Simulation summary

Ge$_{3}$Si$_{3}$C$_{2}$ (Pmm2), under biaxial strain of +3.6% in the (001) plane
functional: DFT-PBEsol
lattice parameter along the a axis: 3.540 Å
b lattice parameter: 3.707 Å
lattice constant c: 19.75 Å
mass per unit volume: 4.181 g/cc
mean nearest-neighbour distance: 2.132 Å
shortest Ge–X distance (X in the first shell): 2.126 Å

Mg$_{2}$ZnO$_{3}$ (C2/m)
functional: DFT-PBEsol
lattice parameter along the a axis: 9.477 Å
b lattice parameter: 4.230 Å
lattice constant c: 5.983 Å
mass per unit volume: 4.733 g/cc
mean nearest-neighbour distance: 2.098 Å
lattice parameter β (conventional cell): 108.6 °